First-principles data

Crystal; Space group; System; Theory; Remark; Result
Sc5As4S; I4/m, no. 87; -; DFT (LDA); -; electronic DOS in a window of about ±0.2 eV centered on the Fermi energy 0.222 states/eV per atom
Rh5InAl4; P4/mmm, no. 123; (101)-oriented surface, film 8.7 angstroms in thickness; hybrid DFT (HSE06); -; electronic DOS in a window of about ±0.2 eV centered on the Fermi energy 0.251 states/eV per atom
Mo4S5Se2Te; -; 2D sheet; DFT (LDA); doubtful; VBM depth below vacuum 5.6 eV
VMnNiGa; F-43m, no. 216; -; DFT-PBEsol; -; "electronic DOS in a window of about ±0.4 eV centered on the Fermi energy 0.997 states/eV per atom; mixing enthalpy with respect to Fm-3m VMn2Ga and Fm-3m VNi2Ga 52.02 meV per atom"
Hf3Zr2Ti2N7; C2/m; -; DFT (r2SCAN); -; "electronic DOS in a window of about ±0.4 eV centered on the Fermi energy 0.387 states/eV per atom; GH 168.1 GPa; VRH Young's modulus 418.0 GPa; Poisson's ratio (Voigt–Reuss–Hill average) 0.244"
MgCdS2; P-4m2; (100) surface, 14.2 Å film; hybrid DFT (HSE06); -; "mean distance to the closest neighbouring atom 2.454 Å; vertical distance between the film's topmost and bottommost nuclei 12.57 Å; minimum interatomic distance 2.370 Å"
BeZn2SeTe2; P3m1, no. 156; -; DFT (LDA); -; effective mass of electrons 0.10 m_0
Ba2La2Co4O11; Pmmm, no. 47; neutral missing Co atom (v_Co) (6-fold site), periodic cell with 38 atoms; DFT (r2SCAN); -; "electronic DOS in a window of about ±0.4 eV centered on the Fermi energy 0.339 states/eV per atom; degree of spin polarisation around EF -45.08 %; net spin magnetic moment per cell 20.9 μB; largest local spin magnetic moment μ_spin 2.459 μB"
Co5Ge3; P6_3/mcm, no. 193; (10-11)-oriented surface, film 3.7 angstroms in thickness; DFT-PBEsol; -; work function Φ 4.7 eV
InGaSe3; C2/m; neutral Se vacancy (2-fold site), 30-atom cell, from the pure elements; rVV10; -; E_f 1.9 eV
TiCuAl5; R3m, no. 160; neutral O in an interstitial position (O_i), periodic cell with 28 atoms; DFT-PBEsol; -; electronic DOS in a window of about ±0.4 eV centered on the Fermi energy 0.546 states/eV per atom
CaCu6As2; P4/mmm, no. 123; neutral As-on-Cu antisite defect (As_Cu) (12-fold site), periodic cell with 36 atoms; DFT-PBEsol; -; electronic DOS in a window of about ±0.4 eV centered on the Fermi energy 0.313 states/eV per atom
TaW2Mo; P4/mmm, no. 123; Hf-for-Ta substitution (Hf_Ta), on 1 of 8 sublattice sites; r2SCAN+SOC; doubtful: it includes the strain energy of another functional's geometry; ΔE_sub 0.6 eV
MoCu; P4/mmm, no. 123; W-for-Mo substitution (W_Mo), on 1 of 16 sublattice sites; DFT-PBEsol; -; ΔE_sub 0.3 eV
distrontium cuprate (Sr2CuO3); Immm, no. 71; Ru-for-Cu substitution (Ru_Cu), on 1 of 5 sublattice sites; DFT (r2SCAN); -; "cell parameter a 3.519 Å; cell length b 3.954 Å; c-axis lattice parameter 12.71 Å; ⟨d⟩ from the doped site to its 4 NNs 1.948 Å; per-atom volume change ΔV/V0 1.908 %"
Y3NiCu2Al3; P-62m, no. 189; (10-10)-oriented surface, film 18.0 angstroms in thickness; HSEsol; -; calculated bandgap energy 0.0 eV
LiSrCuF6; P312; Cl substituting for F, 1 in 18; DFT-PBEsol; -; "net spin magnetic moment per cell 6 μB; largest local spin magnetic moment μ_spin 1.128 μB"
yttrium sulfide (Y2S3); Pnma, no. 62; (010)-oriented surface, film 7.7 angstroms in thickness; hybrid DFT (HSE06); -; surface formation energy 0.8 J/m^2
Cd4SeTe3; Pc; -; BLYP; -; "calculated widest band gap in the vicinity of the Fermi level 0.397 eV; calculated ε(lowest unoccupied) − ε(highest occupied) 0.397 eV"
NaMn3O6; C2/m; (010) surface, 8.4 Å film; MACE-MPA-0 (machine-learned potential); -; surface formation energy 1.1 J/m^2
UO2; Fm-3m; neutral Cu interstitial, 24-atom cell; DFT-PBEsol; -; "net spin magnetic moment per cell 15 μB; largest local spin magnetic moment μ_spin 1.900 μB"
La7Pt28Al20Sn; R-3, no. 148; -; DFT-PBEsol; -; electronic DOS in a window of about ±0.4 eV centered on the Fermi energy 0.312 states/eV per atom
AgCu2; I4/mmm; (101) surface, 10.6 Å film; hybrid DFT (HSE06); -; electronic DOS in a window of about ±0.2 eV centered on the Fermi energy 0.247 states/eV per atom
HfTaVC2; R3m, no. 160; neutral missing Hf atom (Va_Hf), 35-atom host supercell, chemical potentials taken from the elemental phases; DFT (LDA); doubtful: it includes the strain energy of another functional's geometry; E_f 5.8 eV